crystal	symmetry	theory	remark	formation energy per atom [eV atom⁻¹]
Y2Al3N5	Immm	PET-MAD-S 1.6 (machine-learned potential)	-	-1.3
AgAuPd2Zn2	No. 187	GGA-PBE	-	-0.3
B2CoPd	No. 11	PET-OMat-S (machine-learned potential)	-	-0.1
FeNbO6Pb2	No. 123	DFT-LDA	-	-2.1
BaO6SnSrTi	No. 99	GGA-PBE	doubtful: it includes the strain energy of another functional's geometry	-2.6
Li2NbO6Ta	No. 146	r²SCAN	doubtful: it includes the strain energy of another functional's geometry	-2.9
IrO4Ta	No. 65	GGA-PBE	-	-1.8
Ge4S2SeTe	No. 6	rev-vdW-DF2	-	-0.2
Nb2O8VW	No. 35	r²SCAN	not the ground state	-2.6
BaNi3Tl6	No. 63	GGA-PBE	-	0.0
Ga2InN3	Immm	SevenNet-0+D3(BJ) (machine-learned potential)	-	-0.1
C36 Co2Ti	-	r²SCAN	doubtful: it includes the strain energy of another functional's geometry	-0.2
CGaNi3	No. 221	SevenNet-l3i5 (machine-learned potential)	-	-0.1
CsY2CAs	P4mm	GGA-PBE	-	-0.4
HfO4W	No. 7	RPBE	doubtful: it includes the strain energy of another functional's geometry	-2.5
AgLiS6Ta2	No. 65	PET-MAD-S 1.6 (machine-learned potential)	-	-0.8
Ge3Si3Sn4	No. 160	SevenNet-0 (machine-learned potential)	-	0.1
TiMoCN	R3m	GGA-PBEsol	-	-0.9
Ta2TiC2	R-3m	GGA-PBEsol	-	-0.8
Ga6InP2Sb5	No. 160	DFT-LDA	-	-0.1
In3GaN4	Pm	vdW-DF-cx	doubtful: it includes the strain energy of another functional's geometry	-0.2
Al2BaO6Ti	No. 155	GGA-PBEsol	-	-2.8
C3GeSn4	No. 25	SCAN	doubtful: it includes the strain energy of another functional's geometry	0.9
Ge2O6Ti	No. 21	GGA-PBE	doubtful: it includes the strain energy of another functional's geometry	-2.0